Calculations on O6Pb2SnZr (R3m, rhombohedral) (+0.8% isotropic strain within the (0001) plane) with PBE0@PBE (remark: doubtful: the step to a band edge, which was taken from another method's bands, may not hold here) yield a calculated band gap of 5.1 eV.